crystal & symmetry & theory & formation energy [eV/atom] \\
\hline
Ni8Cu3In4Sn4 & Amm2 & DFT-r2SCAN & -0.11 \\